First-principles data

At the r2SCAN meta-GGA level, BaB2ZrO6 (space group R-3) shows a ρ_calc of 4.372 g/cm³, a ⟨dNN⟩ of 1.586 angstrom, a lattice parameter along the a axis of 5.183 angstrom and an average nearest-neighbor distance at the 6-coordinate Zr site of 2.086 angstrom. At the DFT (PBEsol) level, Ca3Se2Te (space group P-3m1) shows a ΔEf of -1.9 eV atom⁻¹.